Computed values

Compound & Case & Method & Bader charge state (average net charge) of newly added H attached to 1 O [e] & ⟨d(H–O)⟩ for added H bonded to 1 O [Å] \\
\hline
α-Al$_2$O$_3$(1$\bar{1}$02) following HBr adsorption on the bare surface to θ = 0.8 nm⁻² & 1.22 nm² surface cell & r2SCAN+rVV10 & 0.61 & 0.993 \\